Simulation summary

1. Pb2BrF3 in C2/m, monoclinic: DFT (r2SCAN) (remark: with a line 89% as strong at 280 cm⁻¹) position of the strongest Raman peak between 120 and 400 cm⁻¹ 147 cm^-1
2. RbLaTiO4 in P4/nmm, tetragonal: DFT (r2SCAN) (remark: with a line 86% as strong at 234 cm⁻¹) position of the strongest Raman peak between 120 and 400 cm⁻¹ 307 cm^-1
3. cubic lanthanum oxyfluoride in F-43m, cubic: DFT (r2SCAN) (remark: with a line 83% as strong at 358 cm⁻¹) position of the strongest Raman peak between 120 and 400 cm⁻¹ 231 cm^-1